Computed values

| Crystal | Symmetry | Method | Calculated E_gap [eV] |
|---|---|---|---|
| Sr2BiSbO6 | R-3 | B3PW91 | 3.77 |